Compound & Symmetry & Functional & Distance to the next valence band [eV] \\
\hline
Rb3Mg2HgCl9 & P-3m1 & r2SCAN+rVV10 & 0.00 \\
Ca$_4$AsTe$_2$Br & No. 10 & r2SCAN+rVV10 & 0.00 \\
Pb$_3$Bi$_2$Se$_6$ & No. 166 & r2SCAN+rVV10 & 0.14 \\
LaInMo$_2$O$_8$ & No. 164 & r2SCAN+U & 1.14 \\
NaPmIn$_2$I$_6$ & No. 146 & r2SCAN+rVV10 & 0.11 \\
ScIn$_2$F$_5$ & No. 15 & DFT-r2SCAN & 0.12 \\
Rb2Tl3NpO6 & C2/m & DFT-r2SCAN & 0.52 \\
RbNaHfCl$_6$ & No. 163 & r2SCAN+rVV10 & 0.00 \\
Na$_3$SiO$_3$(OH)·H$_2$O & No. 14 & DFT-r2SCAN & 0.00 \\
MgPdF6 & P-31c & DFT-r2SCAN & 0.06 \\
HgCdSnSe4 & I-4 & r2SCAN+rVV10 & 0.00 \\
BaLa$_2$In$_2$S$_7$ & No. 55 & DFT-r2SCAN & 0.02 \\
C$_{20}$H$_{10}$ClFN$_2$O & No. 2 & r2SCAN+rVV10 & 0.16 \\
Cs$_2$VSe$_2$S & No. 12 & r2SCAN+rVV10 & 0.89 \\
DyPN2 & Pmmn & DFT-r2SCAN & 0.53 \\
MgPTe$_3$ & No. 148 & r2SCAN+rVV10 & 0.06 \\